compound & symmetry & case & method & remark & result \\
\hline
monoclinic gallia & - & Li substituting for Ga paired with an O-site vacancy, lowest-energy structure taken separately for each charge & DFT-HSE06 & not checked against measurements & transition level ε(+/0) measured from the VBM 0.98 eV; linear pressure coefficient of ε(+1/0) − E$_{VBM}$ -11 meV/GPa; ∂(E$_{CBM}$ − ε(+1/0))/∂P 57 meV/GPa \\
monoclinic hafnium dioxide & #14 & F substituting for O paired with Ti substituting for Hf, lowest-energy structure taken separately for each charge & DD-r2SCAN & not checked against measurements & transition level ε(0/-) measured from the VBM 5.34 eV; linear pressure coefficient of ε(0/-1) − E$_{VBM}$ 37 meV/GPa; ∂(E$_{CBM}$ − ε(0/-1))/∂P -29 meV/GPa \\
K atom adsorbed on the surface of a freestanding 1T-PtSe$_{2}$ monolayer & - & - & r2SCAN+rVV10 & depends on the cell's size; such values missed their lab check & transition level ε(+/0) measured from the VBM 1.20 eV; transition level ε(+/0) measured down from the CBM 0.37 eV; CTL (+1/0) w.r.t. vacuum -4.75 eV; transition level ε(0/-) measured from the VBM 1.92 eV; transition level ε(0/-) measured down from the CBM -0.35 eV; CTL (0/-1) w.r.t. vacuum -4.03 eV \\
ZrSiO4 & I41/amd & interstitial Na & G₀W₀@r2SCAN + r2SCAN relaxation energies & a lower state may be missing; the host's gap may be too narrow; the carriers probably lie mostly on the host's atoms; not converged with the cell's size; not checked against measurements & transition level ε(+/0) measured from the VBM 6.23 eV \\
2H-molybdenum diselenide & - & Mg substituting for Mo & DFT-HSE06 & - & transition level ε(0/-) measured from the VBM 0.26 eV; transition level ε(0/-) measured down from the CBM 1.15 eV; transition level ε(-/2-) measured from the VBM 1.02 eV; transition level ε(-/2-) measured down from the CBM 0.39 eV \\
monoclinic HZO & #4 & Cu substituting for Zr, chemically ordered alloy & DFT-HSE06 & less sure for a partly filled d or f shell; the host's gap may be too narrow; this method missed its lab check & transition level ε(+/-) measured from the VBM 1.24 eV; transition level ε(+/-) measured down from the CBM 4.51 eV; transition level ε(-/2-) measured from the VBM 1.42 eV; transition level ε(-/2-) measured down from the CBM 4.33 eV; transition level ε(2-/3-) measured from the VBM 4.02 eV; transition level ε(2-/3-) measured down from the CBM 1.73 eV \\
S-substitutional Br in freestanding ML GaS & - & - & rev-vdW-DF2 & such values missed their lab check & transition level ε(+/0) measured from the VBM 1.70 eV; transition level ε(+/0) measured down from the CBM 0.73 eV; CTL (+1/0) w.r.t. vacuum -4.74 eV; transition level ε(0/-) measured from the VBM 1.74 eV; transition level ε(0/-) measured down from the CBM 0.68 eV; CTL (0/-1) w.r.t. vacuum -4.70 eV \\
rhodium interstitial in amorphous Si$_{3}$N$_{4}$ & - & average of the lowest-energy sites of the cells & DD-PBE0 on r2SCAN geometries & not checked against measurements; a learned potential made the glass; the guest binds to a flaw of the glass in some cells & transition level ε(2+/+) measured from the VBM 0.99 eV; transition level ε(+/0) measured from the VBM 2.28 eV; transition level ε(0/-) measured from the VBM 2.47 eV \\
4H-silicon carbide & #186 & Pd substituting for Si, 2b site, CN = 4 (C), d$_{avg}$ = 1.89 Å & r2SCAN with HSE06 band edges & less sure for a partly filled d or f shell; the host's gap may be too narrow & transition level ε(2+/+) measured from the VBM 0.62 eV; transition level ε(2+/+) measured down from the CBM 2.51 eV; transition level ε(+/0) measured from the VBM 1.17 eV; transition level ε(+/0) measured down from the CBM 1.96 eV; transition level ε(0/-) measured from the VBM 1.70 eV; transition level ε(0/-) measured down from the CBM 1.44 eV \\
extra indium atom in sp² amorphous BN & - & average of the lowest-energy sites of the cells & HSE06 on r2SCAN geometries & not checked against measurements; the glass is a bond-switching model; charge or spin leaves the guest in some cells; an electronic state is unsure; this method may prefer other sites; inside a band & transition level ε(3+/2+) measured from the VBM -0.62 eV \\
h-boron nitride & - & Bi substituting for B & G₀W₀@r2SCAN + r2SCAN+rVV10 relaxation energies & spin-orbit coupling matters here, and is left out; the host's gap may be too narrow; not converged with the cell's size; not checked against measurements & transition level ε(+/0) measured from the VBM 0.49 eV; transition level ε(0/2-) measured from the VBM 5.18 eV \\
rhombohedral antimony tritelluride & #166 & interstitial Cr & DD-RSH-CAM & an unsure finite-size correction; a lower state may be missing; spin-orbit coupling matters here, and is left out; less sure for a partly filled d or f shell; a charge may not be stable; this method missed its lab check & transition level ε(2+/+) measured from the VBM 0.14 eV; transition level ε(2+/+) measured down from the CBM 0.14 eV \\
diamond cubic Si & Fd-3m & C on Si's site next to interstitial N, in its lowest form at each charge & DFT-HSE06 & - & transition level ε(0/-) measured from the VBM 0.98 eV; linear pressure coefficient of ε(0/-1) − E$_{VBM}$ 32 meV/GPa; ∂(E$_{CBM}$ − ε(0/-1))/∂P -50 meV/GPa \\
germanium & - & substitutional Ir impurity, total magnetization (μB): 1 for q = 0, 0 for q = -1 & HISS & the spin is unsure; this method missed its lab check & transition level ε(0/-) measured from the VBM 0.63 eV; transition level ε(0/-) measured down from the CBM 0.43 eV \\
magnesia & - & P substituting for O, total magnetization (μB): 0 for q = +5, 1 for q = +4 & HISS & it has rearranged away from the named sites; one charge is never the lowest (negative U); an unsure charge correction; this method missed its lab check & transition level ε(5+/4+) measured from the VBM 2.73 eV; transition level ε(5+/4+) measured down from the CBM 5.08 eV \\
α-quartz SiO2 & P3221 & vacancy of O, net spin 1 μB at charge +1 and 0 μB at charge 0, in a metastable form at charge 0 & DFT-r2SCAN & one charge is never the lowest (negative U); this method missed its lab check & transition level ε(+/0) measured from the VBM 4.13 eV; transition level ε(+/0) measured down from the CBM 2.47 eV \\
alpha-aluminum trifluoride & - & N substituting for F & G₀W₀@r2SCAN + r2SCAN relaxation energies & an unsure finite-size correction; the host's gap may be too narrow; not converged with the cell's size; not checked against measurements & transition level ε(-/2-) measured from the VBM 11.82 eV \\
tausonite (strontium titanium oxide) & - & S substituting for O & DD-RSH-CAM & - & transition level ε(4+/0) measured from the VBM 2.12 eV; transition level ε(4+/0) measured down from the CBM 2.15 eV \\
selenium ad-atom on a free-standing GaSe sheet one layer thick & - & - & r2SCAN+rVV10 + spin-orbit coupling & the same atoms are lower as another defect; such values missed their lab check & transition level ε(-/2-) measured from the VBM 3.02 eV; transition level ε(-/2-) measured down from the CBM -0.45 eV; CTL (-1/-2) w.r.t. vacuum -3.04 eV \\
monoclinic ScAl$_{7}$N$_{8}$ & #8 & interstitial Mo, chemically ordered alloy & DFT-HSE06 & a lower state may be missing; less sure for a partly filled d or f shell; a charge may not be stable; the host's gap may be too narrow; this method missed its lab check & transition level ε(4+/3+) measured from the VBM 0.87 eV; transition level ε(4+/3+) measured down from the CBM 4.51 eV \\
tetragonal GeSi$_{3}$ & #115 & Te substituting for Ge, chemically ordered alloy & DFT-HSE06 & a less sure level; may be too deep; this method missed its lab check & transition level ε(2+/+) measured from the VBM 0.56 eV; transition level ε(2+/+) measured down from the CBM 0.36 eV \\
zinc-blende SiGe & - & Si self-interstitial, ordered phase of the alloy, minimum-energy defect configuration at each q & DFT-r2SCAN & not checked against measurements & transition level ε(2+/0) measured from the VBM 0.22 eV; linear pressure coefficient of ε(+2/0) − E$_{VBM}$ -4 meV/GPa; ∂(E$_{CBM}$ − ε(+2/0))/∂P -14 meV/GPa \\
Hf on Mo's site beside a vacancy of S in free-standing monolayer 2H-MoS2 & - & - & DFT-HSE06 & such values missed their lab check & transition level ε(+/0) measured from the VBM -0.05 eV; transition level ε(+/0) measured down from the CBM 2.28 eV; CTL (+1/0) w.r.t. vacuum -6.43 eV; transition level ε(0/-) measured from the VBM 0.91 eV; transition level ε(0/-) measured down from the CBM 1.31 eV; CTL (0/-1) w.r.t. vacuum -5.47 eV \\
substitutional Zn on the Sn site in freestanding 1T-SnS$_{2}$ monolayer & - & - & r2SCAN+rVV10 & the same atoms are lower as another defect; an unsure charge correction; such values missed their lab check & transition level ε(2+/0) measured from the VBM 0.15 eV; transition level ε(2+/0) measured down from the CBM 1.81 eV; CTL (+2/0) w.r.t. vacuum -6.97 eV \\